Calculated properties

According to r²SCAN, Ni$_{5}$Ge in Cmme, #67 has a bulk modulus of 211 GPa.

At the r²SCAN level, Li$_{3}$Ga$_{7}$N$_{8}$ in Pmc2$_{1}$, #26 shows a bulk modulus of 131 GPa.

According to r²SCAN, Sr$_{6}$HfO$_{8}$ in Fm-3m, #225 has a bulk modulus of 94 GPa.

According to r²SCAN, Mn4Co4Ni4GeSi3 in P-43m has a bulk modulus of 190 GPa.

At the r²SCAN level, Al$_{4}$Ge$_{3}$O$_{12}$ in P2$_{1}$2$_{1}$2, #18 shows a bulk modulus of 175 GPa.

According to r²SCAN, Mn3GaC in Cmcm has a bulk modulus of 136 GPa.

According to r²SCAN, Sc2WB3 in Cmcm has a bulk modulus of 188 GPa.

At the r2SCAN+U level, Ni$_{9}$Al$_{2}$O$_{12}$ in C2/m, #12 shows a bulk modulus of 198 GPa.

At the r²SCAN level, LiCa$_{7}$Mg$_{16}$F$_{48}$ in P2, #3 shows a bulk modulus of 64 GPa.

According to r²SCAN, K$_{3}$Bi$_{2}$V$_{3}$O$_{12}$ in C2/c, #15 has a bulk modulus of 42 GPa.

According to r²SCAN, Lu$_{2}$NiSb$_{2}$ in P-4m2, #115 has a bulk modulus of 84 GPa.

According to r2SCAN+rVV10, Zn$_{3}$TeSe$_{2}$ in Cc, #9 has a bulk modulus of 62 GPa.

According to r²SCAN, Sc$_{2}$In(AsO$_{4}$)$_{3}$ in Imma, #74 has a bulk modulus of 159 GPa.

According to r2SCAN+rVV10, Bi$_{4}$Se$_{2}$S in R-3m, #166 has a bulk modulus of 38 GPa.

At the r²SCAN level, MgTi4C2N3 in Immm shows a bulk modulus of 256 GPa.

At the GGA-PBEsol level, TiTaN$_{3}$ in Cmcm, #63 shows a bulk modulus of 284 GPa.

According to GGA-PBEsol, Na2RuRhGa4 in P4/mmm has a bulk modulus of 62 GPa.

According to r²SCAN, NaRhSi in P4/nmm, #129 has a bulk modulus of 58 GPa.

At the r²SCAN level, MgPt$_{3}$O$_{6}$ in Cmmm, #65 shows a bulk modulus of 212 GPa.

At the GGA-PBEsol level, Y$_{3}$BiO$_{3}$ in C2/m, #12 shows a bulk modulus of 103 GPa.

At the r2SCAN+rVV10 level, Ca3AsN in Pnma shows a bulk modulus of 67 GPa.

According to r2SCAN+rVV10, Ta2VO6 in P42/mnm has a bulk modulus of 215 GPa.

At the r²SCAN level, CaTh(PO$_{4}$)$_{2}$ in P2$_{1}$, #4 shows a bulk modulus of 107 GPa.

At the r²SCAN level, Lu6Zr21C26 in Fm-3m shows a bulk modulus of 202 GPa.

At the r²SCAN level, Ni$_{26}$Pt$_{5}$AuGe$_{29}$Si$_{2}$B in Pm, #6 shows a bulk modulus of 150 GPa.

According to r2SCAN+rVV10, Ni$_{7}$PtGa$_{16}$S$_{32}$ in C2/m, #12 has a bulk modulus of 45 GPa.

At the r²SCAN level, NaBC7 in Pm shows a bulk modulus of 110 GPa.

According to r²SCAN, ScHf$_{7}$N$_{10}$ in P1, #1 has a bulk modulus of 206 GPa.

According to r²SCAN, Y$_{3}$AlO$_{6}$ in Cmc2$_{1}$, #36 has a bulk modulus of 152 GPa.

According to r²SCAN, HfTaSi in P-62m, #189 has a bulk modulus of 177 GPa.

According to r²SCAN, Ga$_{7}$BN$_{8}$ in Cm, #8 has a bulk modulus of 209 GPa.

According to r²SCAN, Y$_{2}$HfMo$_{2}$Ge$_{4}$ in P2$_{1}$/c, #14 has a bulk modulus of 138 GPa.